With HSE06, we obtain for Cd on W's site in free-standing monolayer 2H-WSe2 (remark: such sites, shapes and spins missed their lab check) a Bader charge of Cd for the defect in charge state -1 of 0.82 e, a minimum Cd–Se distance for defect charge -2 of 2.70 angstrom and a Bader charge of Cd for the defect in charge state -2 of 0.83 e.

With r²SCAN+rVV10, we obtain for layered hexagonal GaN co-doped with 12.5 cat% Zn and 4.17 cat% Mo, held flat (stress-free, Ga40Zn6Mo2N48 SQS supercell, one configuration) an average effective coordination number of N of 3.5 and a mean bond length around N of 1.944 angstrom.

With rev-vdW-DF2, we obtain for Al(iPr-amd)(C2H5) adsorbed on Al-terminated θ-CuAl2(001) (iPr-amd: N,N'-diisopropylacetamidinate) a shortest Al-Al bond length at the adsorbate/surface interface of 2.57 angstrom, a closest C(ads)–Al(surf) contact of 2.10 angstrom, a closest N(ads)–Al(surf) contact of 2.01 angstrom, a d_max(Al-C) within the adsorbate of 2.52 angstrom, a longest C-C bond length in the adsorbate of 1.54 angstrom and a d_max(Al-N) within the adsorbate of 1.99 angstrom.

Calculations on the O_i defect in 4H-SiC (4H polytype, charge -1, spin 1/2, about Cs symmetry, nucleus: Si with 4 C at 1.87 to 1.89 Å, 2.73 Å from the atom with the most spin, mean of 2 alike) with PBEsol on HSE06 geometries (remark: this charge is never the stable one; probably depends on the cell's size; rough, as it's sensitive to the k-mesh; the isotropic part lacks core polarization) yield an isotropic ²⁹Si hyperfine parameter A_iso of -21.0 MHz and a ²⁹Si dipolar hyperfine coupling T (A∥ = a_iso + 2T) of -1.52 MHz.

With r²SCAN, we obtain for an In atom (bonded to 6 O and 1 H; to 6 O without the defect; 2.27 Å from the defect) at interstitial H (charge -1; as H on metal; nearest metals In at 1.9 Å, Zn at 1.9 Å, In at 2.3 Å, Ga at 3.1 Å and In at 3.3 Å) in a-InGaZnO4 at a low density of 4.75 g/cm³ (remark: not checked against measurements; a learned potential made the glass; usually not the lowest form at this charge; includes a lasting rearrangement of the glass; without the cell's charged background, about 0.2 eV higher per unit of positive charge; with the core hole its sign may differ) an initial-state In 1s core-level binding energy shift relative to the In average in the defect-free film of 0.12 eV and an initial-state indium 1s core-electron binding energy minus that of the same atom without the defect of 0.37 eV.

Calculations on the reaction Si-N + H2O → Si-OH + H-N of one molecule with one Si-N bond in a-SiN:H with 20 at.% H (Si44N62H26 model) (at one 1.79 Å bond picked for a low transition state and for a low product, with the attacked Si bonded to 1 H and 3 N, and the leaving N to 1 H and 2 Si at angles of 109° and 136° to the bond) with rev-vdW-DF2 on r²SCAN+rVV10 geometries (remark: not checked against measurements; the glass is a bond-switching model; includes a lasting rearrangement of the glass) yield an energy of the pre-reaction complex relative to the gas-phase molecule and the bare glass of -0.63 eV.

Calculations on the first transition state for Si–O bond cleavage in Si(OSiH3)2(OH)-OH (SiO2 cluster model) by HF in water (3 further explicit waters, etchant at 1 mol/L, associative path; at this point: Si-F forms and H transfer) with B3LYP-D4/C-PCM yield a Si–O(leaving group) distance of 1.667 angstrom, an absolute value of the imaginary frequency of 166 cm^-1, a forming Si–F bond distance of 2.109 angstrom and an entering group–reaction centre–leaving group angle of 82 deg.

Calculations on an adlayer of CHC on Sc/Si-terminated ScSi(010) (axes c < a < b) (1.16 nm² cell) with RPBE//rev-vdW-DF2 (remark: not checked against measurements; the surface itself rearranges) yield an integral formation energy per adsorbate at 7.7 nm⁻², CH4(g)/H2(g) references of 4.14 eV.

Calculations on the conversion of adsorbed CH3C(O)N and adsorbed oxygen into adsorbed CH2C(O)N and adsorbed OH on Cu(111) with harmonic transition-state theory on rev-vdW-DF2 (remark: this method missed its lab check on barriers) yield a log10 of the forward rate coefficient in s⁻¹ per surface site at 200 °C, for unit coverages of the reactants of 1.7, a log10 of the forward rate coefficient in s⁻¹ per surface site at 300 °C, for unit coverages of the reactants of 3.5, a log10 of the forward rate coefficient in s⁻¹ per surface site at 400 °C, for unit coverages of the reactants of 4.8 and a 300 °C reverse rate constant per site at unit coverages, log10(k/s⁻¹) of 10.2.

Calculations on Hf(OiPr)4 adsorbed on α-cristobalite SiO2(101) with 4.9 single silanols per nm² (coverage 0.61 per nm², reacted: HfC12H29O4 (with H from the surface, on O)) with r²SCAN+rVV10 (remark: this method missed its lab check; counts from the monomer, though the vapour can be largely dimers; other products may be lower) yield a reactive adsorption energy from the gas (negative if exothermic) of -2.35 eV.

With GGA-PBEsol, we obtain for N at the symmetric [1-100] tilt grain boundary with (11-24) boundary plane in hcp Ru (area per solute atom of 0.65 nm²) (remark: only its sign in r2SCAN was checked against measurements) a Rice-Wang strengthening energy per solute atom (positive = strengthening, negative = embrittling), solute left at its as-cleaved site of -0.98 eV.

Calculations on a surface Hf atom (bonded to 6 O, and to O of the adsorbate; 1.8 Å below the adsorbate-free surface's top heavy atom; one of 2 alike) beside reacted acetic acid (split into C2H3O2 (on Hf) and H (on O)) on hydroxyl-covered monoclinic HfO2(-111) with OH densities of 2.3 nm⁻² (terminal) and 2.3 nm⁻² (bridging) (θ = 0.76 nm⁻²) with PBEsol ΔSCF on r²SCAN+rVV10 geometries (remark: its lab check passed, but had no case like this; other products may be lower; less sure for a transition metal in a compound) yield a binding energy offset of the hafnium 4f7/2 photoemission peak from the substrate's own peak of 0.12 eV.

Calculations on the gas-phase dissociative electron attachment e⁻ + LaCl2(NHMe) → LaCl2 + NHMe⁻ with B2GP-PLYP-D3(BJ)//ωB97X-D3(BJ) (remark: not checked against measurements) yield a thermodynamic threshold energy at 0 K of 3.53 eV.

Calculations on an adatom of Sb on free-standing monolayer GaS with rev-vdW-DF2 yield a most stable charge state for EF at midgap of 0.00 e.

With r²SCAN+rVV10, we obtain for a C atom (bonded to O and Cr; one of 2 alike) of intact adsorbed Cr(CO)6 on bare (110) face of RuAl (θ = 1.00 nm⁻²) (remark: at best metastable, as a reacted form is lower) a d_C-O of 1.15 angstrom, a d_C-Cr of 1.85 angstrom and a vertical offset Δz from the highest non-H atom of the pre-adsorption surface of 3.5 angstrom.

With r²SCAN+rVV10 on rev-vdW-DF2 geometries, we obtain for an ordered monolayer of the thiol C10H5F17S (R-SH → RS* + H*, R = 1H,1H,2H,2H-perfluorodecyl, H* on a surface anion) on bare monoclinic ZrO2(-111) (remark: not checked against measurements; a small difference, which magnifies errors; at one density or more, protons moved, so the layer isn't quite the equation's product) an energy change per molecule added on taking the packing density from 2.25 to 3.38 per nm² (negative if energy is released) of -1.7 eV.